First-principles data

TiO2(110) (rutile, initially clean) following 1:2 O-to-F exchange of 3.5 O/nm², 1.15 nm² cell by rev-vdW-DF2//r²SCAN+rVV10 (remark: sensitive to the slab's thickness) => E_vac(modified) − E_vac(unmodified), each relative to the potential deep in the slab 1.13 eV
the reaction TaF2* + H* → TaF* + HF* on N-terminated ε-TaN(10-11) by optB88-vdW//rev-vdW-DF2 (remark: the same calculation in rev-vdW-DF2 missed its lab check; freeing the products takes more than this barrier; only an estimate, as no saddle converged; a reactant or product has no intact minimum) => energy barrier measured from the isolated adsorbed reactants 2.85 eV
polar Pca2₁ phase of Hf0.5Zr0.5O2 with 3.12 cat.% Mg and compensating vacancies on 1.56% of O sites, (001) film at -3% biaxial strain, one quasi-random Zr16Hf15MgO63 cell, single domain, axis 1 the long one and 3 along the polarization as counted from fluorite by r²SCAN+rVV10 (remark: not checked against measurements; functionals disagree widely) => d33,eff of a clamped film along the film normal -0.54 pm/V
V_O + 1H defect complex in low-density a-InGaZnO4, ρ = 5.24 g cm⁻³, charge -1, with H bonded to Ga at 1.63 Å, Zn at 1.84 Å, and 2.48 Å from the nearest O by r2SCAN (remark: a learned potential made the glass; this method's wavenumbers just missed their lab check) => highest harmonic vibrational frequency of H 1619 cm^-1, Bader charge of H -0.47 e
transfer of CH2CHCH from adsorbed Co(CH2CHCH) to the Co(0001) surface, leaving a Co adatom by RPBE//rev-vdW-DF2 (remark: this method puts whole depositions too far uphill) => energy of reaction with all species adsorbed separately -0.11 eV
monoclinic HfO2, complex of O-site F and a F interstitial defect, charge +1, spin 1/2, on the O site with 3 Hf at a mean 2.08 Å, about C1 symmetry by r²SCAN on HSE06 geometries (remark: a lower, rearranged state exists) => summed spin population Σρ(F) 0.08 electrons, summed spin population Σρ(Hf) -0.02 electrons, summed spin population Σρ(O) 0.94 electrons
wurtzite AlN in P63mc, #186, Al-site Mn, neutral, 4 unpaired electrons by PBEsol (remark: sensitive to a small gap between the defect's levels) => minimum principal value of the onsite force-constant tensor Φii of the manganese atom 13.1 eV/Å², middle eigenvalue of the on-site force-constant matrix of Mn 13.1 eV/Å², Mn self-force constant along the stiffest principal axis 19.2 eV/Å²
dissociation of adsorbed CH3NH into CH3N* and H* on Al-terminated RuAl(100) by harmonic transition-state theory on r²SCAN+rVV10//rev-vdW-DF2 (remark: the same calculation in rev-vdW-DF2 missed its lab check on barriers) => lg(k_fwd/s⁻¹) at 200 °C 0.2, lg(k_fwd/s⁻¹) at 300 °C 2.6, lg(k_fwd/s⁻¹) at 400 °C 4.3, 300 °C reverse rate constant per site at unit coverages, log10(k/s⁻¹) 7.9
CH3CH(CH3)NCH2 on the Ni/Si-terminated NiSi(010) surface (b < a < c setting) by rev-vdW-DF2 => nearest-neighbour C_ads–Si_surf distance 1.93 Å, nearest-neighbour N_ads–Si_surf distance 1.80 Å, nearest-neighbour N_ads–Ni_surf distance 2.21 Å, maximum C–N bond distance in the adsorbate 1.50 Å, maximum C-C bond length within the adsorbate 1.53 Å
a single Cu adatom on Ta(110) with Pd in a quarter of its top layer by RPBE (remark: the same calculation in r2SCAN+rVV10 missed its lab check on metal adatoms; the added element's arrangement is assumed) => adsorption energy referenced to the isolated gas-phase atom (negative if bound) -3.018 eV
isolated neutral Cr–Pb atom pair, lowest electronic state found, relative to the separate atoms by scalar-relativistic LDA (remark: not checked against measurements; lacks spin-orbit coupling, which matters here) => interaction energy at a separation of 1 Å 186.5 eV, interaction energy at a separation of 1.1 Å 123.5 eV, interaction energy at a separation of 1.2 Å 82.19 eV, interaction energy at a separation of 1.3 Å 54.29 eV, interaction energy at a separation of 1.4 Å 35.33 eV, interaction energy at a separation of 1.5 Å 22.68 eV
interstitial H in amorphous In-Ga-Zn-O with an In:Ga:Zn atomic ratio of 1:1:4, mean over samples by HISS (remark: a learned potential made the glass; not checked against measurements) => depth of the (+1/-1) level below the conduction band edge with each charge state at its most stable site and only the hydride counted at -1 -0.48 eV
bare (110) face of molybdenum, Mo(CO)6 adsorbed on a full inhibitor layer of pyridine (bound by pyridine → C5H4N* + ½ H2; 4.6 per nm²), 1.54 nm² cell by rev-vdW-DF2//r²SCAN+rVV10 (remark: not checked against measurements) => energy change on adsorption of the intact molecule (negative if bound) -0.35 eV
rutile OsO2, r2SCAN structure by HSE06 => average carrier speed at the Fermi level 6.08 ×10⁵ m/s
zinc-blende GaAs, Ga-site Li by DD-RSH-CAM (remark: a further charge may be stable) => highest stable charge state 0.00 e, q_min (lowest stable charge state) -2 e
substitutional defect N_Te in an unsupported GaTe sheet one monolayer thick by dielectric-dependent range-separated hybrid r²SCAN (remark: such values missed their lab check) => (−1/0) defect level above the top of the valence band 1.17 eV, (−1/0) defect level below the bottom of the conduction band 1.67 eV, CTL (0/-1) w.r.t. vacuum -4.92 eV
isolated Pd atom on a suspended pristine 1T-ZrS2 monolayer, where it lands, in a periodic sheet of 48 atoms by HSE06+rVV10 on r²SCAN+rVV10 geometries => absolute HOMO level on the vacuum scale, atom side -6.74 eV, LUMO energy relative to the vacuum level on the atom's side -4.96 eV
Si3N4 in P63/m, #176, β-Si3N4-type structure, in tension along [2-1-10], other stresses relaxed by r2SCAN => lowest normal-mode frequency of a small supercell at tensile strain ε = 20% (centre-of-mass translations omitted, negative for an unstable mode) 4.92 THz
gas-phase ligand exchange Pt(acac)2 + SiH2Cl2 → Pt(acac)Cl + SiH2ClOC(CH3)(CHC(CH3)(O)), acac: acetylacetonate by ωB97M-V//ωB97X-D3(BJ) (remark: not checked against measurements) => enthalpy of the singlet transition state for step 2 of 2 relative to the separated reactants at 298 K 79.5 kJ/mol
Ti(NH)Cl2* + H* → Ti(NH)Cl* + HCl* on TiN(100) (N/Ti termination) by harmonic transition-state theory on RPBE//rev-vdW-DF2 (remark: the path may rise further; a much lower path may exist; only an estimate, as no saddle converged; a reactant or product has no intact minimum) => log₁₀(k1/s⁻¹), forward step, per site with θ = 1 for each adsorbed reactant, T = 200 °C -17.7, log₁₀(k1/s⁻¹), forward step, per site with θ = 1 for each adsorbed reactant, T = 300 °C -12.5, log₁₀(k1/s⁻¹), forward step, per site with θ = 1 for each adsorbed reactant, T = 400 °C -8.9
CN adsorbed on Al/Co-terminated CoAl(110), 0.91 nm² cell by r²SCAN+rVV10//rev-vdW-DF2 (remark: not checked against measurements; the energy of spin polarization is rev-vdW-DF2's; may be far too high, as forms that rebuild the surface were set aside; the slab's lower magnetic state isn't used) => average formation energy per adsorbate at a coverage of 12.1 nm⁻², relative to gas-phase CH4, NH3 and H2 3.15 eV
one H2 molecule on free-standing monolayer 1H-WS2 with two S vacancies, one in each face and as close as they can be by rev-vdW-DF2 on r²SCAN+rVV10 geometries (remark: r2SCAN+rVV10 missed its lab check on the few such cases measured; one such state, which may not be the lowest) => energy relative to the free gas (dissociated and chemisorbed) -0.27 eV
polar Pca2₁ phase of ZrO2 with 18.8 cat.% Al and compensating vacancies on 4.69% of O sites, stress-free, one quasi-random Zr26Al6O61 cell, uniform polarization reversal through the tetragonal structure by HSE06 on r²SCAN+rVV10 geometries (remark: not checked against measurements; the polar phase is strongly distorted; the tetragonal structure is distorted; the reversed state isn't stable) => activation energy to reach the tetragonal phase 7.7 meV per formula unit
single W adatom on substrate-free graphene with a Stone-Wales defect by r²SCAN+rVV10 (remark: this method missed its lab check) => −ΔE_ads at the most stable site, relative to the free atom 3.20 eV, saddle-point energy for permeation relative to the free atom -0.17 eV, adsorption energy at the most stable site relative to bulk W, negative if more stable than the bulk 5.16 eV, E_f of the penetration transition state (μ_W = bulk W) 8.19 eV, most favorable site energy, adatom on the perfect sheet as reference -2.61 eV, relative energy of the pass-through transition state (zero: adatom on pristine sheet) 0.42 eV